DFT results

| compound | case | method | remark | result |
|---|---|---|---|---|
| cluster of 4 aluminum atoms on hydroxylated monoclinic HfO2(-111) with 2.3 terminal OH per nm² and 2.3 bridging OH per nm² | lowest form found, unreacted with the surface | HSE06+D3(BJ)//r2SCAN+rVV10 | the same calculation in r2SCAN+rVV10 missed its lab check | binding energy per atom against isolated adatoms (positive if bound) 0.35 eV; binding energy per atom against free atoms (positive if bound) 2.74 eV |
| 6-atom Mg nanocluster on a single-layer 1T-HfS2 nanosheet | lowest form found, unreacted with the surface | HSE06+D3(BJ)//r2SCAN+rVV10 | the same calculation in r2SCAN+rVV10 missed its lab check; the program warned about an electronic state | binding energy per atom against isolated adatoms (positive if bound) 0.12 eV |
| Bi2 cluster on defective freestanding 1L-MoS2, with 1 of every 16 top-face S atoms missing | lowest form found, unreacted with the surface | r2SCAN+rVV10 | this method missed its lab check; each separated part has a vacancy of its own; the flat form isn't level | binding energy per atom against isolated adatoms (positive if bound) -0.99 eV; energy to detach one atom as an isolated adatom -1.98 eV |
| a 4-atom Pd cluster on bare RuAl(110) | lowest form found, unreacted with the surface | r2SCAN+rVV10 | this method missed its lab check; the program warned about an electronic state; the slab's magnetism may be an artefact | binding energy per atom against isolated adatoms (positive if bound) 0.09 eV; energy to detach one atom as an isolated adatom 0.14 eV; binding energy per atom against free atoms (positive if bound) 4.40 eV; energy to split into adsorbed clusters of 2 and 2 atoms 0.20 eV |
| 2-atom iridium cluster on oxygen-covered W(110) (1/2 monolayer, three-fold hollows, 2×1) | lowest form found, including any reaction with the surface | r2SCAN+rVV10 | this method missed its lab check; it reacts with the surface, and a lower structure may well be missing | binding energy per atom against isolated adatoms (positive if bound) 0.08 eV; energy per atom relative to the bulk metal 0.69 eV; binding energy per atom against free atoms (positive if bound) 6.88 eV |
| adsorbed Co6 cluster on an α-cristobalite SiO2(101) slab with areal densities of 2.4 nm⁻² for OSi(CH3)3 and 2.4 nm⁻² for OH | lowest form found, unreacted with the surface | r2SCAN+rVV10 | this method missed its lab check; may include a change of the surface itself; an atom lies within the surface; includes the cost of raising sunken adatoms to the surface; rests on an intact structure that is metastable against reacting with the surface | binding energy per atom against isolated adatoms (positive if bound) 1.82 eV; energy to detach one atom as an isolated adatom 2.56 eV |